Simulation summary

r2SCAN+rVV10 gives BiGaAlSe4 (P4/nnc) a phonon free energy at 50 K of 29 meV atom⁻¹, a phonon free energy at 100 K of 24 meV atom⁻¹, a phonon free energy at 200 K of 1 meV atom⁻¹, a phonon free energy at 298 K of -32 meV atom⁻¹, a phonon free energy at 600 K of -178 meV atom⁻¹ and a phonon free energy at 1000 K of -430 meV atom⁻¹.

r2SCAN+rVV10 gives Sc3In3HfSe8 (R-3m) a phonon free energy at 50 K of 23 meV atom⁻¹, a phonon free energy at 100 K of 17 meV atom⁻¹, a phonon free energy at 200 K of -9 meV atom⁻¹, a phonon free energy at 298 K of -46 meV atom⁻¹, a phonon free energy at 600 K of -204 meV atom⁻¹ and a phonon free energy at 1000 K of -473 meV atom⁻¹.

r2SCAN+rVV10 gives CaBiSe2F (P4/nmm) a phonon free energy at 50 K of 27 meV atom⁻¹, a phonon free energy at 100 K of 21 meV atom⁻¹, a phonon free energy at 200 K of -2 meV atom⁻¹, a phonon free energy at 298 K of -36 meV atom⁻¹, a phonon free energy at 600 K of -183 meV atom⁻¹ and a phonon free energy at 1000 K of -439 meV atom⁻¹.

DFT (r2SCAN) gives Cu8O7 (Cm) a phonon free energy at 50 K of 58 meV atom⁻¹, a phonon free energy at 100 K of 55 meV atom⁻¹, a phonon free energy at 200 K of 44 meV atom⁻¹, a phonon free energy at 298 K of 24 meV atom⁻¹, a phonon free energy at 600 K of -75 meV atom⁻¹ and a phonon free energy at 1000 K of -262 meV atom⁻¹.

r2SCAN+rVV10 predicts that HfTiS4 (C2/m) has a phonon free energy at 50 K of 41 meV atom⁻¹, a phonon free energy at 100 K of 38 meV atom⁻¹, a phonon free energy at 200 K of 23 meV atom⁻¹, a phonon free energy at 298 K of -2 meV atom⁻¹, a phonon free energy at 600 K of -119 meV atom⁻¹ and a phonon free energy at 1000 K of -332 meV atom⁻¹.

r2SCAN+rVV10 predicts that SrZnSb (C2/m) has a phonon free energy at 50 K of 20 meV atom⁻¹, a phonon free energy at 100 K of 14 meV atom⁻¹, a phonon free energy at 200 K of -13 meV atom⁻¹, a phonon free energy at 298 K of -52 meV atom⁻¹, a phonon free energy at 600 K of -214 meV atom⁻¹ and a phonon free energy at 1000 K of -489 meV atom⁻¹.

r2SCAN+rVV10 predicts that KLaSiS4 (P21) has a phonon free energy at 50 K of 40 meV atom⁻¹, a phonon free energy at 100 K of 36 meV atom⁻¹, a phonon free energy at 200 K of 19 meV atom⁻¹, a phonon free energy at 298 K of -9 meV atom⁻¹, a phonon free energy at 600 K of -134 meV atom⁻¹ and a phonon free energy at 1000 K of -359 meV atom⁻¹.

r2SCAN+rVV10 predicts that KInBr4 (Pnna) has a phonon free energy at 50 K of 16 meV atom⁻¹, a phonon free energy at 100 K of 7 meV atom⁻¹, a phonon free energy at 200 K of -27 meV atom⁻¹, a phonon free energy at 298 K of -73 meV atom⁻¹, a phonon free energy at 600 K of -257 meV atom⁻¹ and a phonon free energy at 1000 K of -561 meV atom⁻¹.

DFT (r2SCAN) gives YMnGe (Pnma) a phonon free energy at 50 K of 28 meV atom⁻¹, a phonon free energy at 100 K of 25 meV atom⁻¹, a phonon free energy at 200 K of 5 meV atom⁻¹, a phonon free energy at 298 K of -25 meV atom⁻¹, a phonon free energy at 600 K of -162 meV atom⁻¹ and a phonon free energy at 1000 K of -403 meV atom⁻¹.

r2SCAN+rVV10 gives Sr5SnSe6 (C2/m) a phonon free energy at 50 K of 20 meV atom⁻¹, a phonon free energy at 100 K of 14 meV atom⁻¹, a phonon free energy at 200 K of -12 meV atom⁻¹, a phonon free energy at 298 K of -50 meV atom⁻¹, a phonon free energy at 600 K of -210 meV atom⁻¹ and a phonon free energy at 1000 K of -483 meV atom⁻¹.

DFT (r2SCAN) predicts that BaCa2MgSi2O8 (P-3) has a phonon free energy at 50 K of 76 meV atom⁻¹, a phonon free energy at 100 K of 74 meV atom⁻¹, a phonon free energy at 200 K of 65 meV atom⁻¹, a phonon free energy at 298 K of 50 meV atom⁻¹, a phonon free energy at 600 K of -33 meV atom⁻¹ and a phonon free energy at 1000 K of -197 meV atom⁻¹.

DFT (r2SCAN) predicts that AgCrZrS4 (P2/m) has a phonon free energy at 50 K of 37 meV atom⁻¹, a phonon free energy at 100 K of 33 meV atom⁻¹, a phonon free energy at 200 K of 16 meV atom⁻¹, a phonon free energy at 298 K of -12 meV atom⁻¹, a phonon free energy at 600 K of -138 meV atom⁻¹ and a phonon free energy at 1000 K of -364 meV atom⁻¹.

DFT (r2SCAN) gives MoZn7 (Fm-3m) a phonon free energy at 50 K of 26 meV atom⁻¹, a phonon free energy at 100 K of 21 meV atom⁻¹, a phonon free energy at 200 K of -1 meV atom⁻¹, a phonon free energy at 298 K of -34 meV atom⁻¹, a phonon free energy at 600 K of -179 meV atom⁻¹ and a phonon free energy at 1000 K of -431 meV atom⁻¹.

r2SCAN+rVV10 gives Ge2SiSe4 (P21/c) a phonon free energy at 50 K of 29 meV atom⁻¹, a phonon free energy at 100 K of 24 meV atom⁻¹, a phonon free energy at 200 K of 0.0 meV atom⁻¹, a phonon free energy at 298 K of -34 meV atom⁻¹, a phonon free energy at 600 K of -182 meV atom⁻¹ and a phonon free energy at 1000 K of -436 meV atom⁻¹.

r2SCAN+U predicts that InV(PO4)2 (C2/m) has a phonon free energy at 50 K of 92 meV atom⁻¹, a phonon free energy at 100 K of 91 meV atom⁻¹, a phonon free energy at 200 K of 84 meV atom⁻¹, a phonon free energy at 298 K of 72 meV atom⁻¹, a phonon free energy at 600 K of 2 meV atom⁻¹ and a phonon free energy at 1000 K of -141 meV atom⁻¹.

DFT (r2SCAN) gives Y2InSbO7 (Imma) a phonon free energy at 50 K of 64 meV atom⁻¹, a phonon free energy at 100 K of 63 meV atom⁻¹, a phonon free energy at 200 K of 53 meV atom⁻¹, a phonon free energy at 298 K of 36 meV atom⁻¹, a phonon free energy at 600 K of -53 meV atom⁻¹ and a phonon free energy at 1000 K of -226 meV atom⁻¹.

r2SCAN+U predicts that Cs4Co3F10 (P-1) has a phonon free energy at 50 K of 35 meV atom⁻¹, a phonon free energy at 100 K of 31 meV atom⁻¹, a phonon free energy at 200 K of 11 meV atom⁻¹, a phonon free energy at 298 K of -19 meV atom⁻¹, a phonon free energy at 600 K of -153 meV atom⁻¹ and a phonon free energy at 1000 K of -389 meV atom⁻¹.

DFT (r2SCAN) predicts that NaBiF6 (R-3) has a phonon free energy at 50 K of 46 meV atom⁻¹, a phonon free energy at 100 K of 42 meV atom⁻¹, a phonon free energy at 200 K of 24 meV atom⁻¹, a phonon free energy at 298 K of -2 meV atom⁻¹, a phonon free energy at 600 K of -123 meV atom⁻¹ and a phonon free energy at 1000 K of -341 meV atom⁻¹.

DFT (r2SCAN) gives BeAl2S4 (I-42m) a phonon free energy at 50 K of 59 meV atom⁻¹, a phonon free energy at 100 K of 58 meV atom⁻¹, a phonon free energy at 200 K of 48 meV atom⁻¹, a phonon free energy at 298 K of 31 meV atom⁻¹, a phonon free energy at 600 K of -59 meV atom⁻¹ and a phonon free energy at 1000 K of -235 meV atom⁻¹.

DFT (r2SCAN) predicts that PdGaCrO6 (P42nm) has a phonon free energy at 50 K of 76 meV atom⁻¹, a phonon free energy at 100 K of 75 meV atom⁻¹, a phonon free energy at 200 K of 70 meV atom⁻¹, a phonon free energy at 298 K of 57 meV atom⁻¹, a phonon free energy at 600 K of -15 meV atom⁻¹ and a phonon free energy at 1000 K of -165 meV atom⁻¹.

DFT (r2SCAN) predicts that PdF3 (P321) has a phonon free energy at 50 K of 47 meV atom⁻¹, a phonon free energy at 100 K of 44 meV atom⁻¹, a phonon free energy at 200 K of 30 meV atom⁻¹, a phonon free energy at 298 K of 7 meV atom⁻¹, a phonon free energy at 600 K of -103 meV atom⁻¹ and a phonon free energy at 1000 K of -307 meV atom⁻¹.

DFT (r2SCAN) predicts that rock-salt CrN (Fm-3m) has a phonon free energy at 50 K of 75 meV atom⁻¹, a phonon free energy at 100 K of 75 meV atom⁻¹, a phonon free energy at 200 K of 70 meV atom⁻¹, a phonon free energy at 298 K of 59 meV atom⁻¹, a phonon free energy at 600 K of -11 meV atom⁻¹ and a phonon free energy at 1000 K of -157 meV atom⁻¹.

DFT (r2SCAN) gives Heusler Ni2VAl a phonon free energy at 50 K of 36 meV atom⁻¹, a phonon free energy at 100 K of 33 meV atom⁻¹, a phonon free energy at 200 K of 16 meV atom⁻¹, a phonon free energy at 298 K of -12 meV atom⁻¹, a phonon free energy at 600 K of -138 meV atom⁻¹ and a phonon free energy at 1000 K of -363 meV atom⁻¹.

r2SCAN+U predicts that MnRh2O4 (Fd-3m) has a phonon free energy at 50 K of 70 meV atom⁻¹, a phonon free energy at 100 K of 69 meV atom⁻¹, a phonon free energy at 200 K of 62 meV atom⁻¹, a phonon free energy at 298 K of 48 meV atom⁻¹, a phonon free energy at 600 K of -31 meV atom⁻¹ and a phonon free energy at 1000 K of -190 meV atom⁻¹.

DFT (r2SCAN) gives ZnScGaO4 (Imma) a phonon free energy at 50 K of 66 meV atom⁻¹, a phonon free energy at 100 K of 65 meV atom⁻¹, a phonon free energy at 200 K of 58 meV atom⁻¹, a phonon free energy at 298 K of 43 meV atom⁻¹, a phonon free energy at 600 K of -39 meV atom⁻¹ and a phonon free energy at 1000 K of -203 meV atom⁻¹.

DFT (r2SCAN) gives AlN (R3m) a phonon free energy at 50 K of 99 meV atom⁻¹, a phonon free energy at 100 K of 99 meV atom⁻¹, a phonon free energy at 200 K of 96 meV atom⁻¹, a phonon free energy at 298 K of 88 meV atom⁻¹, a phonon free energy at 600 K of 36 meV atom⁻¹ and a phonon free energy at 1000 K of -84 meV atom⁻¹.

r2SCAN+U predicts that ZnIn2VO6 (P1) has a phonon free energy at 50 K of 64 meV atom⁻¹, a phonon free energy at 100 K of 62 meV atom⁻¹, a phonon free energy at 200 K of 53 meV atom⁻¹, a phonon free energy at 298 K of 36 meV atom⁻¹, a phonon free energy at 600 K of -52 meV atom⁻¹ and a phonon free energy at 1000 K of -225 meV atom⁻¹.

r2SCAN+U gives Cr(BF4)F (C2/c) a phonon free energy at 50 K of 74 meV atom⁻¹, a phonon free energy at 100 K of 71 meV atom⁻¹, a phonon free energy at 200 K of 57 meV atom⁻¹, a phonon free energy at 298 K of 36 meV atom⁻¹, a phonon free energy at 600 K of -63 meV atom⁻¹ and a phonon free energy at 1000 K of -247 meV atom⁻¹.

DFT (r2SCAN) gives ScCr6Ge6 (Amm2) a phonon free energy at 50 K of 35 meV atom⁻¹, a phonon free energy at 100 K of 32 meV atom⁻¹, a phonon free energy at 200 K of 16 meV atom⁻¹, a phonon free energy at 298 K of -10 meV atom⁻¹, a phonon free energy at 600 K of -132 meV atom⁻¹ and a phonon free energy at 1000 K of -354 meV atom⁻¹.

DFT (r2SCAN) predicts that AlTaO4 (Pnc2) has a phonon free energy at 50 K of 79 meV atom⁻¹, a phonon free energy at 100 K of 78 meV atom⁻¹, a phonon free energy at 200 K of 72 meV atom⁻¹, a phonon free energy at 298 K of 60 meV atom⁻¹, a phonon free energy at 600 K of -12 meV atom⁻¹ and a phonon free energy at 1000 K of -161 meV atom⁻¹.

r2SCAN+U gives Mg3Ni5O8 (R-3m) a phonon free energy at 50 K of 65 meV atom⁻¹, a phonon free energy at 100 K of 65 meV atom⁻¹, a phonon free energy at 200 K of 59 meV atom⁻¹, a phonon free energy at 298 K of 45 meV atom⁻¹, a phonon free energy at 600 K of -33 meV atom⁻¹ and a phonon free energy at 1000 K of -193 meV atom⁻¹.

DFT (r2SCAN) gives NiAl2S4 (P4122) a phonon free energy at 50 K of 49 meV atom⁻¹, a phonon free energy at 100 K of 48 meV atom⁻¹, a phonon free energy at 200 K of 38 meV atom⁻¹, a phonon free energy at 298 K of 19 meV atom⁻¹, a phonon free energy at 600 K of -80 meV atom⁻¹ and a phonon free energy at 1000 K of -268 meV atom⁻¹.